Relaxed structures from a DFT study of interstitial H in amorphous In-Mg oxide (In:Mg = 5:1)

They can include metastable forms and reference structures, such as a clean host or a free molecule. Learned potentials proposed many of the starting structures, and made any amorphous part.

A periodic cell (HIn50Mg10O85, charge +1), relaxed in r2SCAN:
146
Lattice="12.4123 0 0 0 12.4123 0 0 0 12.4123" pbc="T T T"
In 11.455 2.35 0.119
O 5.531 10.09 0.146
Mg 1.964 5.431 0.228
O 7.128 0.323 0.297
O 5.032 2.796 0.491
Mg 9.433 7.943 0.749
In 3.603 10.998 0.792
O 6.965 4.791 0.931
In 10.139 11.419 0.892
O 12.4 11.374 1.03
In 3.054 2.173 1.109
O 3.717 5.857 1.111
O 9.597 5.887 1.198
In 5.662 6.619 1.271
O 0.922 1.922 1.352
O 7.543 7.807 1.496
In 8.912 3.595 1.702
In 0.073 9.284 1.704
O 2.161 9.682 1.666
In 11.605 5.645 1.83
O 10.358 9.431 1.761
O 11.055 3.458 1.875
O 8.057 10.728 1.967
O 1.25 4.914 2.079
In 6.341 9.524 2.07
In 7.644 0.318 2.381
O 2.995 0.355 2.414
O 9.827 0.401 2.438
O 7.428 2.345 2.4
In 5.768 3.639 2.431
In 0.952 0.064 2.532
O 4.67 10.672 2.57
Mg 8.204 6.229 2.734
O 12.18 7.461 2.659
O 3.635 3.379 2.82
O 4.867 7.975 2.777
In 3.025 5.655 3.018
In 0.451 3.268 3.181
O 6.223 5.685 3.239
In 3.228 9.115 3.352
In 9.057 9.342 3.404
O 8.73 4.528 3.68
O 12.341 1.362 3.947
O 9.303 7.367 3.891
O 0.261 10.977 3.934
In 4.317 12.11 3.964
O 11.691 4.95 4.076
O 2.128 7.46 4.093
O 6.985 9.253 4.152
In 10.816 12.209 4.184
O 6.502 12.323 4.256
Mg 5.942 7.513 4.423
O 5.793 3.124 4.646
In 0 6.864 4.631
O 9.508 10.751 4.838
O 3.638 5.316 4.931
O 3.26 10.529 4.943
In 3.676 3.186 4.977
O 1.485 3.267 5.178
In 10.116 4.069 5.187
O 4.027 1.111 5.349
In 7.175 4.525 5.266
In 6.595 1.456 5.736
O 7.05 6.534 5.708
In 7.378 10.672 5.674
O 8.347 2.699 5.805
In 1.356 10.713 5.782
In 2.991 7.031 6.029
In 9.09 7.32 5.958
O 11.24 7.958 5.985
In 0.235 1.731 6.087
O 4.848 8.063 6.079
O 10.988 0.213 6.188
O 1.013 6.245 6.543
O 11.008 2.931 6.645
O 9.385 5.389 6.638
O 8.611 9.175 6.642
O 7.909 0.022 6.833
O 1.456 0.187 6.827
Mg 10.271 10.306 6.801
O 2.166 8.883 6.861
O 3.547 3.138 7.142
In 9.478 1.367 7.168
In 1.831 4.373 7.184
O 12.245 10.295 7.206
In 3.486 0.939 7.367
In 5.83 6.588 7.448
In 4.253 9.625 7.415
In 0.261 8.181 7.474
O 6.238 10.421 7.514
O 5.659 1.341 7.63
O 6.558 4.507 7.606
O 3.817 5.913 7.658
O 0.8 2.669 8.049
O 3.39 11.365 8.164
Mg 7.844 9.302 8.413
In 8.53 4.848 8.468
O 7.556 7.183 8.502
In 0.223 11.926 8.544
Mg 6.628 12.238 8.539
In 5.193 3.181 8.637
O 10.925 0.718 8.832
O 9.124 2.81 8.826
In 11.256 2.967 8.931
O 9.768 10.107 8.857
O 4.321 8.191 9.101
O 1.762 4.847 9.278
O 3.639 1.737 9.475
O 10.709 5.05 9.498
O 12.366 7.831 9.471
In 3.461 6.235 9.686
O 8.098 0.135 9.927
In 1.795 2.599 10.001
Mg 9.893 11.85 10.01
O 1.354 0.408 10.179
O 4.629 4.592 10.182
In 0.178 5.839 10.183
O 7.017 9.336 10.25
O 12.383 10.548 10.239
In 3.349 12.025 10.156
O 5.487 11.901 10.281
O 6.522 2.574 10.391
Mg 8.423 2.016 10.527
O 7.937 5.19 10.522
In 10.711 9.095 10.468
In 7.51 7.287 10.608
O 12.298 2.965 10.75
In 4.967 9.028 10.869
In 1.312 8.875 10.961
O 2.065 6.863 11.133
O 9.507 7.473 11.241
O 3.023 10.08 11.198
In 7.323 11.098 11.401
H 3.421 3.834 11.504
In 6.182 4.315 11.513
In 9.887 5.24 11.508
In 5.552 1.172 11.642
O 5.645 7.058 11.568
O 9.412 10.504 11.585
Mg 0.173 12.012 11.56
O 10.819 0.472 11.799
O 2.535 3.6 11.854
O 9.421 3.163 12.032
O 12.043 5.44 12.146
O 3.57 0.425 12.191
O 12.083 8.593 12.156

A periodic cell (HIn50Mg10O85, charge +1), relaxed in HSE06:
146
Lattice="12.4123 0 0 0 12.4123 0 0 0 12.4123" pbc="T T T"
In 11.457 2.352 0.112
Mg 2.008 5.425 0.229
O 5.518 10.077 0.157
O 7.1 0.292 0.318
O 5.011 2.777 0.492
Mg 9.407 7.938 0.758
In 3.597 10.989 0.793
O 6.93 4.785 0.905
In 10.153 11.413 0.898
O 12.405 11.363 1.043
In 3.044 2.153 1.111
O 3.728 5.877 1.142
O 9.593 5.88 1.199
In 5.678 6.613 1.294
O 0.92 1.92 1.362
O 7.537 7.807 1.534
In 8.916 3.619 1.69
In 0.074 9.262 1.67
O 2.158 9.671 1.67
In 11.612 5.645 1.808
O 10.357 9.421 1.756
O 11.055 3.465 1.854
O 8.048 10.725 1.99
O 1.248 4.906 2.071
In 6.338 9.533 2.084
O 2.981 0.344 2.412
In 7.65 0.32 2.386
O 7.445 2.354 2.371
In 5.759 3.612 2.396
In 0.946 0.066 2.541
O 9.822 0.356 2.46
O 12.191 7.449 2.646
O 4.666 10.674 2.566
O 3.639 3.369 2.812
Mg 8.223 6.243 2.757
O 4.896 7.98 2.801
In 3.013 5.631 3.024
In 0.43 3.267 3.177
O 6.247 5.644 3.24
In 3.232 9.102 3.338
In 9.055 9.361 3.404
O 8.758 4.533 3.679
O 12.328 1.371 3.944
O 9.292 7.397 3.907
O 0.263 11.015 3.965
In 4.306 12.105 3.962
O 11.689 4.952 4.076
O 2.147 7.446 4.087
O 6.992 9.284 4.175
In 10.825 12.197 4.199
O 6.492 12.349 4.256
Mg 5.97 7.551 4.448
O 5.78 3.097 4.628
In 0.023 6.854 4.616
O 3.627 5.299 4.927
O 3.227 10.527 4.899
O 9.518 10.742 4.854
In 3.666 3.172 4.968
O 1.475 3.258 5.173
In 10.116 4.109 5.216
In 7.151 4.523 5.17
O 3.973 1.1 5.339
In 6.606 1.469 5.739
O 7.068 6.506 5.698
In 7.397 10.681 5.694
O 8.33 2.736 5.813
In 1.365 10.725 5.792
In 3.011 7.027 6.021
In 9.107 7.331 5.964
O 11.274 7.932 5.976
In 0.228 1.73 6.082
O 4.863 8.06 6.108
O 10.98 0.234 6.186
O 1.044 6.239 6.527
O 11.001 2.931 6.635
O 9.43 5.429 6.679
O 8.625 9.171 6.661
O 7.91 0.045 6.829
O 1.442 0.189 6.847
Mg 10.277 10.3 6.822
O 2.179 8.882 6.851
O 3.537 3.143 7.131
In 9.481 1.382 7.156
In 1.82 4.364 7.172
O 12.254 10.293 7.207
In 3.482 0.937 7.359
In 5.848 6.55 7.427
In 0.282 8.178 7.458
In 4.266 9.603 7.466
O 6.245 10.427 7.516
O 5.649 1.351 7.614
O 6.554 4.497 7.626
O 3.841 5.935 7.658
O 0.784 2.682 8.045
O 3.423 11.37 8.162
In 8.519 4.82 8.446
Mg 7.829 9.309 8.419
O 7.509 7.21 8.504
Mg 6.617 12.254 8.541
In 5.174 3.18 8.63
In 0.21 11.925 8.551
O 10.922 0.717 8.831
O 9.133 2.808 8.818
In 11.258 2.968 8.934
O 9.766 10.106 8.875
O 4.249 8.215 9.159
O 1.751 4.856 9.259
O 3.615 1.738 9.448
O 10.728 5.038 9.507
O 12.39 7.831 9.451
In 3.444 6.225 9.668
O 8.093 0.146 9.937
In 1.784 2.587 9.989
Mg 9.886 11.857 10.012
O 1.359 0.393 10.175
O 4.626 4.599 10.174
In 0.181 5.846 10.181
O 12.381 10.548 10.234
In 3.355 12.025 10.155
O 7.001 9.344 10.262
O 5.487 11.931 10.288
O 6.509 2.577 10.401
Mg 8.413 2.031 10.513
O 7.949 5.2 10.494
In 10.713 9.109 10.48
In 7.514 7.294 10.592
O 12.3 2.941 10.746
In 1.325 8.869 10.933
In 4.965 9.002 10.905
O 2.067 6.85 11.129
O 9.495 7.489 11.248
O 3.013 10.083 11.205
In 7.318 11.105 11.393
H 3.423 3.808 11.498
In 6.187 4.333 11.482
In 9.885 5.244 11.493
O 5.684 7.059 11.594
O 9.409 10.525 11.593
Mg 0.177 12.001 11.563
In 5.557 1.171 11.661
O 10.837 0.472 11.826
O 2.537 3.587 11.845
O 9.421 3.175 12.027
O 12.011 5.454 12.129
O 12.103 8.604 12.128
O 3.574 0.41 12.193

A periodic cell (In50Mg10O85), relaxed in r2SCAN:
145
Lattice="12.4123 0 0 0 12.4123 0 0 0 12.4123" pbc="T T T"
In 11.459 2.368 0.118
Mg 2.155 5.291 0.193
O 5.531 10.117 0.162
O 7.148 0.326 0.292
O 5.075 2.764 0.517
Mg 9.43 7.933 0.754
In 3.583 11.014 0.809
O 6.944 4.788 0.914
In 10.141 11.424 0.902
In 3.014 2.23 1.026
O 12.4 11.359 1.045
O 3.804 5.807 1.149
O 9.571 5.887 1.23
In 5.712 6.621 1.303
O 0.864 1.893 1.395
O 7.565 7.828 1.553
In 8.902 3.619 1.703
In 0.065 9.278 1.72
O 2.157 9.659 1.665
In 11.616 5.648 1.8
O 10.347 9.431 1.768
O 11.046 3.472 1.878
O 1.255 4.921 2.048
O 8.048 10.739 1.988
In 6.333 9.536 2.085
O 2.985 0.348 2.377
In 7.643 0.332 2.382
O 7.437 2.358 2.424
In 5.752 3.635 2.429
O 9.826 0.398 2.454
In 0.944 0.069 2.55
O 4.657 10.669 2.584
O 12.154 7.458 2.672
O 3.618 3.369 2.817
Mg 8.239 6.243 2.785
O 4.87 7.973 2.796
In 3.007 5.654 3.017
In 0.448 3.266 3.172
O 6.265 5.679 3.261
In 3.224 9.112 3.358
In 9.049 9.341 3.412
O 8.744 4.529 3.7
O 9.329 7.379 3.936
O 0.251 10.977 3.947
O 12.332 1.368 3.983
In 4.291 12.127 3.955
O 11.697 4.943 4.081
O 2.11 7.459 4.085
O 6.98 9.254 4.168
In 10.81 12.213 4.203
O 6.483 12.326 4.256
Mg 5.939 7.513 4.442
O 5.791 3.114 4.645
In 12.38 6.861 4.643
O 9.505 10.747 4.85
O 3.664 5.332 4.917
O 3.236 10.537 4.933
In 3.67 3.194 4.969
O 1.483 3.283 5.182
In 10.127 4.057 5.196
O 3.969 1.113 5.344
In 7.178 4.523 5.258
In 6.61 1.455 5.73
O 7.049 6.538 5.722
In 7.373 10.668 5.686
O 8.371 2.672 5.79
In 1.346 10.711 5.799
In 2.978 7.035 6.013
In 9.08 7.318 5.996
O 11.234 7.962 6.019
In 0.247 1.739 6.107
O 4.841 8.061 6.093
O 10.987 0.202 6.207
O 1.003 6.242 6.539
O 9.389 5.38 6.642
O 11.015 2.926 6.664
O 8.61 9.18 6.662
O 7.909 0.01 6.839
O 1.448 0.181 6.841
Mg 10.273 10.305 6.82
O 2.159 8.882 6.861
O 3.563 3.155 7.129
In 9.479 1.354 7.182
In 1.836 4.373 7.204
O 12.247 10.29 7.236
In 3.469 0.952 7.374
In 4.248 9.61 7.441
O 6.586 4.471 7.535
In 5.808 6.535 7.454
In 0.265 8.169 7.499
O 6.232 10.414 7.526
O 5.659 1.327 7.609
O 3.774 5.933 7.642
O 0.829 2.667 8.075
O 3.384 11.36 8.163
Mg 7.83 9.294 8.427
In 8.53 4.829 8.472
O 7.526 7.174 8.499
Mg 6.62 12.232 8.541
In 5.21 3.171 8.616
In 0.231 11.928 8.572
O 10.923 0.706 8.841
O 9.115 2.79 8.831
In 11.264 2.962 8.926
O 9.763 10.098 8.875
O 4.279 8.203 9.133
O 1.753 4.872 9.284
O 3.643 1.73 9.446
O 10.68 5.049 9.474
O 12.377 7.81 9.497
In 3.433 6.235 9.688
O 8.095 0.131 9.928
O 4.833 4.762 9.984
Mg 9.895 11.85 10.028
In 1.841 2.646 10.108
O 1.353 0.41 10.201
In 0.156 5.805 10.22
In 3.341 12.027 10.154
O 7.006 9.327 10.258
O 12.382 10.535 10.264
O 5.484 11.881 10.278
O 6.492 2.558 10.391
Mg 8.401 2.019 10.54
O 7.901 5.165 10.521
In 10.704 9.084 10.484
In 7.469 7.257 10.602
O 12.261 2.974 10.736
In 4.955 9.043 10.893
In 1.31 8.845 10.998
O 2.064 6.826 11.183
O 9.466 7.475 11.243
O 3.006 10.077 11.219
In 7.324 11.09 11.403
In 6.073 4.281 11.535
In 9.826 5.227 11.499
In 5.546 1.151 11.648
O 5.64 7.109 11.623
O 9.41 10.505 11.598
Mg 0.177 12.008 11.578
O 10.824 0.469 11.812
O 2.448 3.514 11.897
O 9.397 3.146 12.043
O 11.892 5.435 12.123
O 3.573 0.416 12.176
O 12.065 8.574 12.176

A periodic cell (In50Mg10O85), relaxed in HSE06:
145
Lattice="12.4123 0 0 0 12.4123 0 0 0 12.4123" pbc="T T T"
In 11.46 2.364 0.114
Mg 2.184 5.282 0.189
O 5.517 10.107 0.171
O 7.12 0.296 0.313
O 5.064 2.76 0.512
Mg 9.4 7.921 0.766
In 3.577 11.01 0.81
O 6.92 4.788 0.893
In 10.155 11.414 0.909
In 3.007 2.218 1.026
O 12.4 11.346 1.059
O 3.797 5.838 1.171
O 9.568 5.877 1.233
In 5.716 6.616 1.319
O 0.859 1.89 1.409
O 7.551 7.826 1.579
In 8.907 3.642 1.694
In 0.066 9.253 1.682
O 2.152 9.659 1.675
In 11.623 5.645 1.776
O 10.347 9.416 1.76
O 11.045 3.479 1.857
O 1.251 4.907 2.049
O 8.039 10.734 2.006
In 6.328 9.545 2.095
O 2.972 0.342 2.377
In 7.649 0.333 2.387
O 7.455 2.364 2.393
In 5.756 3.616 2.409
O 9.822 0.353 2.473
In 0.937 0.069 2.558
O 4.654 10.675 2.579
O 12.171 7.442 2.655
O 3.633 3.361 2.808
Mg 8.241 6.249 2.804
O 4.895 7.985 2.813
In 2.998 5.629 3.021
In 0.425 3.26 3.171
O 6.271 5.648 3.255
In 3.227 9.104 3.346
In 9.046 9.36 3.407
O 8.757 4.531 3.709
O 9.31 7.407 3.939
O 12.315 1.374 3.984
O 0.252 11.016 3.979
In 4.28 12.124 3.952
O 11.694 4.937 4.085
O 2.132 7.445 4.081
O 6.986 9.284 4.188
In 10.818 12.201 4.217
O 6.474 12.352 4.253
Mg 5.963 7.55 4.459
O 5.785 3.097 4.638
In 0.004 6.841 4.624
O 3.644 5.312 4.913
O 3.206 10.538 4.892
O 9.51 10.74 4.86
In 3.664 3.18 4.96
O 1.477 3.265 5.178
In 10.125 4.089 5.222
In 7.161 4.518 5.213
O 3.926 1.103 5.337
In 6.617 1.462 5.732
O 7.066 6.521 5.706
In 7.392 10.67 5.707
O 8.357 2.695 5.802
In 1.354 10.721 5.808
In 3 7.029 6.01
In 9.102 7.33 5.989
O 11.272 7.919 5.998
In 0.239 1.735 6.105
O 4.853 8.064 6.114
O 10.972 0.211 6.21
O 1.04 6.232 6.526
O 11.007 2.922 6.654
O 9.414 5.412 6.672
O 8.632 9.176 6.682
O 7.908 0.025 6.836
O 2.168 8.88 6.85
Mg 10.274 10.328 6.845
O 1.434 0.182 6.862
O 3.556 3.161 7.119
In 9.479 1.366 7.175
In 1.824 4.358 7.193
O 12.252 10.286 7.233
In 3.466 0.951 7.367
In 5.833 6.516 7.431
O 6.59 4.467 7.541
In 0.281 8.167 7.477
In 4.26 9.593 7.484
O 6.241 10.415 7.528
O 5.652 1.339 7.596
O 3.815 5.956 7.644
O 0.813 2.676 8.072
O 3.417 11.367 8.162
Mg 7.822 9.3 8.435
In 8.528 4.806 8.458
O 7.483 7.204 8.506
Mg 6.611 12.246 8.544
In 5.195 3.175 8.609
In 0.22 11.926 8.58
O 10.921 0.703 8.841
O 9.126 2.788 8.824
In 11.268 2.958 8.931
O 9.761 10.103 8.896
O 4.208 8.233 9.185
O 1.746 4.878 9.265
O 3.618 1.732 9.421
O 10.699 5.036 9.48
O 12.398 7.812 9.472
In 3.428 6.226 9.67
O 8.091 0.141 9.939
O 4.816 4.75 9.992
Mg 9.889 11.859 10.035
In 1.833 2.639 10.108
O 1.359 0.394 10.201
In 0.163 5.815 10.211
In 3.348 12.031 10.153
O 6.991 9.335 10.27
O 12.378 10.535 10.256
O 5.485 11.91 10.284
O 6.483 2.558 10.395
Mg 8.394 2.033 10.527
O 7.914 5.176 10.494
In 10.704 9.099 10.497
In 7.472 7.264 10.594
O 12.261 2.949 10.737
In 4.952 9.024 10.924
In 1.326 8.839 10.96
O 2.068 6.815 11.168
O 2.997 10.083 11.227
O 9.455 7.49 11.252
In 7.319 11.097 11.396
In 6.077 4.281 11.519
In 9.827 5.228 11.482
O 5.668 7.11 11.64
O 9.406 10.524 11.607
Mg 0.18 11.994 11.581
In 5.552 1.151 11.666
O 10.84 0.467 11.838
O 2.437 3.497 11.9
O 9.398 3.158 12.038
O 11.872 5.458 12.102
O 12.091 8.585 12.143
O 3.581 0.408 12.18

A periodic cell (HIn50Mg10O85, charge +1), relaxed in r2SCAN:
146
Lattice="12.4123 0 0 0 12.4123 0 0 0 12.4123" pbc="T T T"
O 5.512 10.072 0.143
In 0.055 3.231 0.239
Mg 2.103 5.451 0.208
O 7.04 0.289 0.266
O 5.058 2.792 0.447
Mg 9.446 8.047 0.625
O 6.876 4.913 0.843
In 3.592 11.045 0.803
In 9.985 11.433 0.937
O 12.248 11.594 0.987
In 3.123 2.219 1.103
O 3.791 5.843 1.107
O 9.719 6.065 1.12
In 5.702 6.667 1.203
O 7.574 7.832 1.466
O 1.08 2.048 1.672
In 0.023 9.421 1.727
O 2.11 9.742 1.662
O 10.329 9.484 1.791
In 9.269 2.893 1.897
O 11.24 3.582 1.915
In 11.614 5.79 1.932
O 8.062 10.755 1.999
O 1.268 4.996 2.137
In 6.351 9.503 2.056
In 5.813 3.678 2.341
O 2.993 0.286 2.361
In 7.434 0.269 2.37
O 9.676 0.625 2.426
O 7.366 2.297 2.403
In 0.922 0.124 2.557
Mg 8.309 6.048 2.58
O 4.684 10.644 2.575
O 12.166 7.605 2.746
O 3.7 3.414 2.824
O 4.876 7.91 2.785
In 3.094 5.67 3.014
O 6.362 5.614 3.269
In 3.228 9.091 3.307
In 0.514 3.374 3.374
In 9.06 9.216 3.426
O 8.889 4.336 3.595
O 9.274 7.23 3.903
O 0.202 11.015 3.896
O 12.254 1.418 4.016
In 4.259 12.096 3.97
O 2.152 7.444 4.087
O 6.996 9.216 4.124
O 11.713 5.031 4.175
In 10.74 12.28 4.172
O 6.43 12.299 4.289
Mg 6.005 7.449 4.411
O 5.8 3.052 4.636
In 0.028 6.935 4.684
O 9.498 10.742 4.759
O 3.726 5.33 4.923
O 3.214 10.497 4.901
In 3.703 3.204 4.996
In 7.196 4.494 5.082
O 3.833 1.111 5.303
O 1.491 3.292 5.289
In 10.151 4.098 5.28
In 7.374 10.663 5.632
In 6.64 1.461 5.746
O 7.089 6.45 5.725
O 8.369 2.732 5.845
In 1.328 10.714 5.758
In 2.995 7.018 6.017
In 9.087 7.271 5.992
O 11.223 8.011 6.017
In 0.214 1.719 6.149
O 4.877 8.007 6.073
O 10.947 0.17 6.199
O 1.01 6.258 6.585
O 8.6 9.159 6.579
O 11.014 2.909 6.727
Mg 10.277 10.258 6.749
O 7.915 0.017 6.803
O 1.421 0.168 6.833
O 9.524 5.413 6.783
O 2.157 8.88 6.817
In 9.485 1.354 7.204
O 3.525 3.122 7.165
O 12.246 10.277 7.214
In 1.827 4.384 7.288
In 3.455 0.922 7.351
In 5.796 6.479 7.417
In 4.254 9.589 7.383
In 0.279 8.178 7.496
O 6.232 10.4 7.457
O 5.623 1.294 7.58
O 6.537 4.435 7.561
O 3.735 5.894 7.658
O 3.401 11.339 8.107
O 0.8 2.665 8.17
In 8.456 4.745 8.445
Mg 7.799 9.261 8.352
O 7.502 7.154 8.451
Mg 6.58 12.186 8.493
In 5.181 3.149 8.614
In 0.204 11.873 8.551
O 9.712 10.061 8.813
O 10.898 0.655 8.851
O 9.136 2.766 8.889
In 11.277 2.859 9.09
O 4.246 8.209 9.081
O 1.709 4.856 9.384
O 3.69 1.708 9.495
O 12.351 7.908 9.504
In 3.433 6.264 9.703
O 10.83 4.868 9.782
O 8.021 0.084 9.884
Mg 9.795 11.759 9.935
O 4.689 4.671 10.039
O 1.405 0.32 10.08
In 1.883 2.583 10.079
In 3.333 11.958 10.121
O 6.976 9.312 10.191
O 5.447 11.829 10.245
In 0.163 5.958 10.276
O 6.491 2.56 10.357
In 10.654 9.092 10.45
O 12.199 10.665 10.351
O 7.905 5.14 10.483
In 7.486 7.255 10.547
Mg 8.36 1.954 10.56
In 4.935 9.034 10.839
O 12.268 2.236 10.904
O 9.49 7.427 11.144
In 1.24 8.984 11.053
O 2.045 6.939 11.159
O 3.001 10.077 11.221
In 7.265 11.055 11.37
Mg 12.365 0.019 11.454
In 6.08 4.302 11.485
O 5.611 7.09 11.509
In 5.492 1.156 11.554
In 9.718 5.091 11.635
O 9.316 10.381 11.646
O 10.367 0.419 11.711
H 10.263 1.373 11.908
O 2.15 3.502 12.013
O 9.361 3.02 12.146
O 3.548 0.445 12.155
O 12.225 5.318 12.247
O 12.019 8.567 12.216

A periodic cell (HIn50Mg10O85, charge +1), relaxed in HSE06:
146
Lattice="12.4123 0 0 0 12.4123 0 0 0 12.4123" pbc="T T T"
O 5.503 10.063 0.149
In 0.102 3.241 0.245
Mg 2.116 5.449 0.199
O 7.02 0.256 0.292
O 5.053 2.778 0.448
Mg 9.422 8.035 0.627
O 6.842 4.911 0.808
In 3.589 11.037 0.805
In 9.992 11.42 0.942
O 12.246 11.577 1.001
In 3.126 2.203 1.113
O 3.778 5.879 1.127
O 9.736 6.047 1.096
In 5.706 6.666 1.211
O 7.574 7.829 1.488
O 1.086 2.044 1.684
In 0.028 9.389 1.683
O 2.106 9.745 1.675
O 10.334 9.467 1.783
In 9.283 2.885 1.892
O 11.242 3.583 1.884
In 11.639 5.778 1.904
O 8.067 10.752 2.013
In 6.353 9.512 2.061
O 1.277 4.963 2.184
In 5.824 3.664 2.313
O 2.982 0.278 2.363
In 7.448 0.266 2.383
O 9.683 0.607 2.433
O 7.385 2.296 2.395
In 0.918 0.12 2.561
Mg 8.331 6.06 2.59
O 4.687 10.652 2.57
O 12.184 7.583 2.725
O 3.732 3.401 2.819
O 4.904 7.93 2.789
In 3.092 5.644 3.019
O 6.377 5.596 3.242
In 3.235 9.085 3.297
In 0.493 3.363 3.385
In 9.062 9.231 3.422
O 8.906 4.334 3.599
O 9.26 7.255 3.911
O 0.202 11.057 3.93
O 12.239 1.424 4.02
In 4.25 12.093 3.968
O 2.171 7.437 4.08
O 7.007 9.241 4.135
O 11.703 5.022 4.179
In 10.752 12.272 4.183
O 6.427 12.318 4.29
Mg 6.029 7.476 4.414
O 5.801 3.047 4.642
In 0.052 6.914 4.663
O 9.498 10.747 4.758
O 3.713 5.316 4.919
O 3.183 10.502 4.865
In 3.705 3.196 4.992
In 7.196 4.49 5.024
O 3.822 1.105 5.3
O 1.484 3.274 5.29
In 10.147 4.124 5.303
In 7.388 10.674 5.641
O 7.097 6.427 5.708
In 6.64 1.472 5.755
In 1.331 10.722 5.766
O 8.352 2.765 5.87
In 3.007 7.019 6.007
In 9.096 7.281 5.992
O 11.253 7.963 6.002
O 4.881 8.013 6.08
O 10.93 0.172 6.204
In 0.206 1.717 6.151
O 1.038 6.249 6.567
O 8.621 9.164 6.589
O 11.006 2.903 6.711
O 7.917 0.039 6.801
O 1.407 0.171 6.849
O 9.518 5.432 6.81
O 2.159 8.878 6.811
Mg 10.273 10.297 6.77
In 9.489 1.368 7.199
O 3.509 3.126 7.155
O 12.246 10.274 7.213
In 3.454 0.918 7.342
In 1.813 4.376 7.282
In 5.802 6.468 7.389
In 4.264 9.577 7.415
O 6.237 10.411 7.447
In 0.286 8.171 7.478
O 5.616 1.306 7.575
O 6.504 4.435 7.589
O 3.759 5.917 7.649
O 3.428 11.345 8.106
O 0.772 2.683 8.182
In 8.413 4.711 8.413
O 7.455 7.188 8.441
Mg 7.788 9.276 8.351
Mg 6.569 12.2 8.497
In 5.146 3.148 8.614
In 0.19 11.871 8.557
O 9.708 10.075 8.828
O 10.895 0.66 8.854
O 9.146 2.776 8.89
In 11.275 2.852 9.124
O 4.208 8.235 9.113
O 1.702 4.871 9.367
O 3.654 1.704 9.462
O 12.352 7.895 9.483
In 3.422 6.265 9.674
O 8.014 0.097 9.897
O 10.867 4.841 9.878
Mg 9.785 11.771 9.945
O 4.662 4.67 10.04
O 1.401 0.306 10.081
In 1.87 2.573 10.076
In 3.337 11.964 10.121
O 6.957 9.326 10.191
In 0.178 5.965 10.3
O 12.205 10.653 10.34
O 5.445 11.856 10.253
O 6.464 2.557 10.362
O 7.89 5.149 10.444
Mg 8.338 1.969 10.547
In 7.477 7.268 10.521
In 10.65 9.101 10.453
O 12.278 2.237 10.925
In 4.929 9.023 10.861
In 1.251 8.981 11.009
O 2.067 6.955 11.133
O 9.463 7.449 11.142
O 2.995 10.085 11.222
In 7.259 11.058 11.365
In 6.053 4.301 11.465
O 5.637 7.104 11.524
Mg 12.371 12.409 11.459
In 5.503 1.146 11.582
In 9.652 5.069 11.628
O 9.31 10.395 11.649
O 10.384 0.408 11.722
H 10.262 1.357 11.905
O 2.178 3.477 12.009
O 9.317 3.015 12.146
O 3.559 0.433 12.163
O 12.041 8.57 12.18
O 12.37 5.336 12.285
